| Crystal | System | Functional | Remark | gas-phase electronic term ΔE‡_gas of the Gibbs energy of activation at 25 °C [kJ/mol] | Continuum solvation contribution to ΔG‡ at 25 °C [kJ/mol] | ZPE contribution to ΔG‡ at 25 °C [kJ/mol] | Thermal enthalpy correction to ΔG‡ (excluding ZPE) at 25 °C [kJ/mol] | Entropy term (-TΔS) of the free energy barrier at 25 °C [kJ/mol] |
|---|---|---|---|---|---|---|---|---|
| the aqueous oxidation of the Si-H bond of SiH-H on an edge of a ten-atom cage cut from silicon and capped with H, as on a (100) face (a cluster model of silicon) by H2O2 with HCl | 3 further explicit waters, etchant at 1 mol/L, its parts already together, one-step oxidation | ωB97M-V/SMD//B3LYP-D4 | this method missed its lab check; probably too high, as this functional overestimates saddles with a long O-O bond | 81.8 | 13.8 | -7.2 | 3.6 | 48.4 |